Computed values

According to r2SCAN+rVV10, orthorhombic AlZnPSe (Pmn2$_{1}$, orthorhombic) has a crystal density of 3.94 g/cm3, an energy above the convex hull of competing phases of 5 meV/atom and a cohesion energy of 3.69 eV per atom.
According to r2SCAN, cubic Y-Pt-Sn compound Y$_{2}$PtSn (Fm$\bar{3}$m, cubic) has a crystal density of 8.51 g/cm3, an energy above the convex hull of competing phases of 197 meV/atom, a cohesion energy of 5.22 eV per atom and a N(E$_{F}$) of 0.43 per eV per atom.
According to r2SCAN, cubic Nd-Hf compound Nd$_{63}$Hf (Fm$\bar{3}$m, cubic) has a crystal density of 6.84 g/cm3, an energy above the convex hull of competing phases of 25 meV/atom and a N(E$_{F}$) of 1.28 per eV per atom.
At the r2SCAN level, CuSbS (Pnma) shows a crystal density of 5.36 g/cm3, an energy above the convex hull of competing phases of 39 meV/atom and a cohesion energy of 3.33 eV per atom.